First-principles data

compound & system & method & remark & isotropic component of the ⁴⁵Sc hyperfine interaction [MHz] & ⁴⁵Sc dipolar hyperfine coupling constant T (A$_∥$ = a$_{iso}$ + 2T) [MHz] \\
\hline
m-hafnium(IV) oxide & $\mathrm{V_{O}}$-$\mathrm{Sc_{Hf}}$, charge 0, spin 1/2, on the O site with 3 Hf at a mean 2.08 Å, about C1 symmetry, nucleus: Sc with 6 O at 2.05 to 2.23 Å, part of the defect, 4.1 Å from the atom with the most spin & PBEsol on HSE06 geometries & transition-metal guests' couplings missed their lab check & 56.3 & 9.34 \\